Calculated properties

rhombohedral K<sub>3</sub>RbCdP<sub>2</sub> (space group R3m, no. 160) by GGA-PBEsol (remark: doubtful) → static k value 8
sinoite (disilicon dinitride oxide), W<sub>Si</sub>, site fraction 1/24 by DFT-LDA → net μ<sub>spin</sub> per cell 2 Bohr magnetons, largest atomic spin magnetic moment 1.483 Bohr magnetons
Zr2Ta2MoC5 (space group C2/m), neutral Zr vacancy, 30-atom cell by r²SCAN → electronic DOS in a window of about ±0.4 eV centered on the Fermi energy 0.261 states/eV per atom
rhombohedral CuGeAsSe (space group R3m, no. 160), (11-20) surface plane, 3.9 Å thin film by HSE → electron affinity χ 4.0 eV
tetragonal NiAl<sub>2</sub>B<sub>2</sub> (space group P4/mbm, no. 127) by r²SCAN → volume per atom 10 Å^3/atom
AgNCO (space group P21/m), sheet, 3 layers by GAM → electron band mass 1.31 m_0
Ba4CaInAl5 (space group P-6m2), neutral Ba vacancy (14-fold site), 44-atom cell by r²SCAN → avg. 1NN radial relaxation around the defect (+ outward, − inward) -0.108 Å, maximum host-atom displacement 0.520 Å
triclinic KGeTe<sub>3</sub> (space group P-1, no. 2) by r2SCAN+rVV10 (remark: doubtful) → directionally averaged hole effective mass (harmonic mean) 0.470 m_0
tetragonal Ba<sub>3</sub>Ir<sub>4</sub>Ge<sub>4</sub> (space group I-42m, no. 121) by GGA-PBEsol → electronic DOS in a window of about ±0.4 eV centered on the Fermi energy 0.522 states/eV per atom
rhombohedral CdZn<sub>3</sub>Se<sub>3</sub>Te (space group R3m, no. 160), neutral V<sub>Zn</sub>, 32-atom cell, chemical potentials of the pure elements by GGA-PBEsol → E<sub>form</sub> 2.7 eV
monoclinic Y<sub>3</sub>LuSi<sub>4</sub> (space group Cm, no. 8) by PET-MAD-S 1.6 (machine-learned potential) → transverse wave speed c<sub>T</sub> in a polycrystalline solid 3.320 km/s, Debye temperature Θ<sub>D</sub> from the average sound velocity 393.5 K
rutile VO2 (space group P42/mnm), Cd substituting for V, 1 in 8 by DFT-LDA (remark: doubtful: it includes the strain energy of another functional's geometry) → energy of substitution 5.3 eV
tetragonal V<sub>4</sub>CrMn (space group P4/mmm, no. 123) by GGA-PBEsol → volume per atom 12 Å^3/atom
TaWMoP3 (space group R3), Cr substituting for W, 1 in 4 by r²SCAN → a-axis lattice constant 5.635 Å, length of lattice vector c 9.636 Å, ⟨d⟩ from the doped site to its 6 NNs 2.418 Å, relative change in volume per atom -1.012 %
orthorhombic gallium monoxide (space group Imm2, no. 44), (110) surface plane, 8.6 Å thin film by r²SCAN → work function Φ 5.2 eV
rhombohedral Ba<sub>2</sub>PbSc<sub>4</sub>O<sub>9</sub> (space group R-3m, no. 166) by MACE-MPA-0+D3(BJ) (machine-learned potential) → arithmetic mean of the Voigt and Reuss shear moduli 67.43 GPa, Hill Young's modulus E<sub>H</sub> 172.6 GPa, C<sub>11</sub> 237.0 GPa, C<sub>12</sub> 84.94 GPa, C<sub>13</sub> 65.03 GPa, C<sub>33</sub> 272.2 GPa